DFT results

α-cristobalite SiO₂(101) with a single-silanol density of 4.9 nm⁻², reaction O-ZrI3* + H2O → O-ZrI2(OH)* + HI (co-reactant's ligand exchange; following O-H* + ZrI4 → O-ZrI3* + HI; the grafted Zr is bonded to one O and one OH of the surface), periodic cell with a 1.63 nm² cross section
functional: r2SCAN+rVV10
lower limit of the transition-state imaginary vibrational frequency: 733 cm^-1